Calculated properties

- SrMgAuSi2 (F222): hybrid DFT (HSE06) cell volume per atom 20.5 A^3/atom
- Hf3 S1 Se2 Te3 (P1, #1): optB88-vdW (remark: doubtful: it includes the strain energy of another functional's geometry) E_f -1.17 eV/atom
- Cd2 Cs1 Ga1 Se4 (I-42m, #121): r2SCAN+D4 (remark: doubtful: it includes the strain energy of another functional's geometry) E_f -0.82 eV/atom
- B4 Nb3 (Immm, #71), -0.8% equibiaxial strain in (100): DFT (r2SCAN) density of states N(E) averaged over approximately EF ± 0.2 eV 0.274 states/eV per atom, E(ε) − E(0) 2.643 meV atom⁻¹, half-trace of the in-plane stress tensor (compression negative) -5.207 GPa